First-principles data

the calcium niobium oxide Ca2NbO3 (space group C2/m, monoclinic) was studied in DFT-LDA (remark: doubtful: a missing or small moment may come from starting with too little spin, or none), where its density of states within about 0.4 eV of the Fermi level equals 0.414 states/eV per atom.
AlGa2N2Sb (space group P6_3mc, hexagonal) (at p = 1 GPa) was studied in rev-vdW-DF2, where its volume equals 16.1 Å³/atom.
MoCr7 intermetallic (space group I4/mmm, tetragonal) (at p = 6 GPa) was studied in hybrid DFT (HSE06), where its calculated band gap equals 0.00 eV.
Sc5Rh4Cu intermetallic (space group P4/mmm, tetragonal) was studied in hybrid DFT (HSE06), where its calculated band gap equals 0.00 eV.
Within DFT (PBEsol), Co3Ag3Sn2 intermetallic (space group P-4m2, tetragonal) is found to have a density of 10.26 g/cm³, a mean distance to the nearest neighbour of 2.650 Å, a lattice constant a of 4.155 Å, a lattice constant c of 6.914 Å and a mean distance from the Ag site to its 12 nearest neighbours of 2.798 Å.
Pd9AgBi2 (space group P4/mmm) (at 6 GPa) was studied in r²SCAN+SOC, where its calculated band gap equals 0.00 eV.
MnIrCoSn intermetallic (space group F-43m, cubic) was studied in CHGNet 0.3.0 (machine-learned potential), where its volume equals 14.7 Å³/atom.
Within DFT-LDA, the chromium molybdenum arsenide CrMoAs2 (space group Pmc2_1, orthorhombic) (at p = 4 GPa) is found to have a density of states within about 0.2 eV of the Fermi level of 0.851 states/eV per atom.
Within DFT (PBEsol), the zirconium cobalt nickel silicide Zr2CoNiSi2 (space group R-3m, rhombohedral) is found to have a bulk modulus of 146 GPa.
Within DFT (PBEsol), NbCo4Al3 (space group I4/mmm) (+2% biaxial strain in the (001) plane) is found to have a density of states within about 0.2 eV of the Fermi level of 0.483 states/eV per atom, a spin polarisation near the Fermi level of 47.69 %, a largest spin moment on one atom of 0.561 μB, an energy relative to the unstrained cell of 8.490 meV/atom and a mean in-plane stress, positive in tension of 5.582 GPa.
AuCuCoSn (space group Ama2) was studied in DFT (PBEsol), where its volume equals 14.7 Å³/atom.
Within LMBJ, HgZnMg2SSe3 (space group Pm, monoclinic) is found to have a hole mass (harmonic mean over directions) of 0.485 m_e.
Within vdW-DF3-opt2, L10 AuCu (space group P4/mmm) (-0.8% uniaxial strain along [110]) is found to have a density of states within about 0.2 eV of the Fermi level of 0.302 states/eV per atom, an energy relative to the unstrained cell of 0.251 meV/atom and a uniaxial stress, positive in tension of -0.573 GPa.
Heusler Co2MnGe (+3% (001) biaxial strain) was studied in PET-OMat-S (machine-learned potential), where its volume equals 12.1 Å³/atom.
C5H14ClN3 (space group P2_1/c, monoclinic) was studied in optB88-vdW, where its calculated smallest direct gap equals 4.209 eV.
Within DFT (PBEsol), SrCuGa intermetallic (space group P6_3/mmc, hexagonal) is found to have an energy of formation of -0.24 eV/atom.
Within optPBE-vdW, AlIn5P4Sb2 (space group Cm, monoclinic) (-1% uniaxial strain parallel to [010]) is found to have a volume of 28.8 Å³/atom.
Within optB86b-vdW, TiGeSe (space group P4/nmm) (-0.5% uniaxial strain along [100]) is found to have a calculated band gap of 0.00 eV.
Within DFT (r2SCAN), the rubidium potassium cadmium phosphide Rb2K2CdP2 (space group R-3m, rhombohedral) (remark: without LO-TO splitting) is found to have a top optical phonon of 341 cm-1.
Within PBEsol+DMFT, FeMn3Pd3 intermetallic (space group P1, triclinic) is found to have a largest lasting moment of a d shell in the paramagnet of 3.737 μB and a largest instantaneous moment of a d shell of 3.853 μB.
Within DFT (PBEsol), the beryllium cadmium sulfide BeCd6S7 (space group R3, rhombohedral) is found to have a lowest optical phonon at the zone centre (negative if imaginary) of 53.72 cm⁻¹.
Within DFT-LDA, the indium silver cobalt antimonide In3Ag2Co2Sb3 (space group P3m1, trigonal) is found to have a calculated band gap of 0.00 eV.
Within DFT (r2SCAN), CaIr2In2 intermetallic (space group I4/mmm, tetragonal) (+1% uniaxial strain parallel to [001]) is found to have a density of states within about 0.2 eV of the Fermi level of 0.420 states/eV per atom, an energy relative to the unstrained cell of 0.648 meV/atom and a uniaxial stress, positive in tension of 0.864 GPa.
Within rev-vdW-DF2, TaMoS2Se2 (space group P-6m2, hexagonal) (-1.6% (0001) biaxial strain) is found to have a density of states within about 0.2 eV of the Fermi level of 0.504 states/eV per atom, an energy relative to the unstrained cell of 7.809 meV/atom and a mean in-plane stress, positive in tension of -3.899 GPa.